First-principles data

magnesium oxide (100)/barium indate (100)
functional: r²SCAN+rVV10 with HSE06 band edges
band offset VBM(MgO) − VBM(Ba2In2O5): -2.48 eV
band offset CBM(MgO) − CBM(Ba2In2O5): 2.04 eV

tin dioxide (100)/calcium oxide (100)
functional: r²SCAN+rVV10 with HSE06 band edges
band offset VBM(SnO2) − VBM(CaO): -2.55 eV
band offset CBM(SnO2) − CBM(CaO): -5.01 eV

aluminum arsenide (111)B/aluminum phosphide (111)A, fit 4
functional: HSE
remark: not checked against measurements
band offset VBM(AlAs) − VBM(AlP): 0.69 eV
band offset CBM(AlAs) − CBM(AlP): 0.41 eV

boron phosphide (100)/yttrium indium oxide (10-10)
functional: r²SCAN+rVV10 with HSE06 band edges
band offset VBM(BP) − VBM(YInO3): 3.24 eV
band offset CBM(BP) − CBM(YInO3): 1.61 eV

zinc germanium phosphide (100)/Ga2AsP(001) [zincblende (100)], fit 4
functional: r²SCAN+rVV10 with dielectric-dependent hybrid r²SCAN band edges
remark: not checked against measurements
band offset VBM(ZnGeP2) − VBM(Ga2AsP): -0.13 eV
band offset CBM(ZnGeP2) − CBM(Ga2AsP): -0.10 eV

aluminum arsenide (110)/silicon(110), fit 3
functional: r²SCAN+rVV10 with dielectric-dependent hybrid r²SCAN band edges
remark: this method missed its lab check
band offset VBM(AlAs) − VBM(Si): -0.65 eV
band offset CBM(AlAs) − CBM(Si): 0.48 eV

P42/nmc HfO2(001) on F-43m GaAs(100)
functional: r²SCAN+rVV10 with HSE06 band edges
band offset VBM(HfO2) − VBM(GaAs): -4.62 eV
band offset CBM(HfO2) − CBM(GaAs): 0.38 eV
experiment: the interface of GaAs with HfO2: valence band offset 2.59 eV (GaAs's edge is the higher, film, HR-XPS core-level); the interface of HfO2 with GaAs: conduction band offset 1.9 eV (in size)

Fm-3m CeO2(110) on P31c Si3N4(10-10)
functional: r²SCAN+rVV10 with HSE06 band edges
band offset VBM(CeO2) − VBM(Si3N4): -1.81 eV
band offset CBM(CeO2) − CBM(Si3N4): -4.47 eV

disilicon dinitride oxide (110)/GeAsSe(001)
functional: r²SCAN+rVV10 with HSE06 band edges
band offset VBM(Si2N2O) − VBM(GeAsSe): -0.36 eV
band offset CBM(Si2N2O) − CBM(GeAsSe): 4.01 eV

Fm-3m KH(100) on P63/mmc WSe2(0001)
functional: r²SCAN+rVV10 with HSE06 band edges
band offset VBM(KH) − VBM(WSe2): 0.17 eV
band offset CBM(KH) − CBM(WSe2): 3.26 eV

copper aluminum diselenide (110)/neodymium scandate (100)
functional: r²SCAN+rVV10 with HSE06 band edges
remark: 4f levels left out
band offset VBM(CuAlSe2) − VBM(NdScO3): 2.46 eV
band offset CBM(CuAlSe2) − CBM(NdScO3): -1.35 eV

cadmium telluride (110)/cubic cadmium sulfide (110)
functional: r²SCAN+rVV10 with HSE06 band edges
band offset VBM(CdTe) − VBM(CdS): 0.86 eV
band offset CBM(CdTe) − CBM(CdS): 0.05 eV
experiment: the interface of CdTe with CdS: valence band offset 0.94 eV (in size), conduction band offset 0.03 eV (CdTe's edge is the higher, approximate, actual solar-cell interface)

cubic copper(I) iodide (100)/indium arsenide (100), fit 3
functional: r²SCAN+rVV10 with dielectric-dependent hybrid r²SCAN band edges
remark: not checked against measurements
band offset VBM(CuI) − VBM(InAs): 0.11 eV
band offset CBM(CuI) − CBM(InAs): 2.76 eV

F-43m SiC(110) on Fm-3m CaSe(100)
functional: r²SCAN+rVV10 with HSE06 band edges
band offset VBM(SiC) − VBM(CaSe): -0.13 eV
band offset CBM(SiC) − CBM(CaSe): -0.76 eV

CdZnTe2(100) [zincblende (110)]/HgCdTe2(112) [zincblende (110)], fit 4
functional: HSE
remark: not checked against measurements
band offset VBM(CdZnTe2) − VBM(HgCdTe2): -0.12 eV
band offset CBM(CdZnTe2) − CBM(HgCdTe2): 0.96 eV

K3OI(100)/lanthanum disilicate (011)
functional: r²SCAN+rVV10 with HSE06 band edges
band offset VBM(K3OI) − VBM(La2Si2O7): 1.84 eV
band offset CBM(K3OI) − CBM(La2Si2O7): -2.75 eV

copper aluminum diselenide (101)/manganese dioxide (110)
functional: r²SCAN+rVV10 with HSE06 band edges
band offset VBM(CuAlSe2) − VBM(MnO2): 0.68 eV
band offset CBM(CuAlSe2) − CBM(MnO2): 1.22 eV

yttrium fluoride (101)/SrZnF4(112)
functional: r²SCAN+rVV10 with HSE06 band edges
band offset VBM(YF3) − VBM(SrZnF4): -0.61 eV
band offset CBM(YF3) − CBM(SrZnF4): 2.05 eV

silver indium telluride (110)/Te3SeO8(001)
functional: r²SCAN+rVV10 with HSE06 band edges
band offset VBM(AgInTe2) − VBM(Te3SeO8): 2.48 eV
band offset CBM(AgInTe2) − CBM(Te3SeO8): -0.64 eV

rubidium fluoride (100)/boron phosphide (100)
functional: r²SCAN+rVV10 with HSE06 band edges
band offset VBM(RbF) − VBM(BP): -2.08 eV
band offset CBM(RbF) − CBM(BP): 3.71 eV

silver gallium sulfide (101)/silver aluminum sulfide (101)
functional: HSE
remark: not checked against measurements
band offset VBM(AgGaS2) − VBM(AgAlS2): 0.30 eV
band offset CBM(AgGaS2) − CBM(AgAlS2): -0.61 eV

monoclinic hafnium oxide (10-1)/SrZnF4(101)
functional: r²SCAN+rVV10 with HSE06 band edges
band offset VBM(HfO2) − VBM(SrZnF4): 2.60 eV
band offset CBM(HfO2) − CBM(SrZnF4): 0.61 eV

strontium yttrium oxide (001)/Ca4Bi2O(001)
functional: r²SCAN+rVV10 with HSE06 band edges
band offset VBM(SrY2O4) − VBM(Ca4Bi2O): -3.75 eV
band offset CBM(SrY2O4) − CBM(Ca4Bi2O): 0.63 eV

Bi2TeO5(100)/copper tantalum selenide (110)
functional: r²SCAN+rVV10 with HSE06 band edges
band offset VBM(Bi2TeO5) − VBM(Cu3TaSe4): -1.44 eV
band offset CBM(Bi2TeO5) − CBM(Cu3TaSe4): -0.75 eV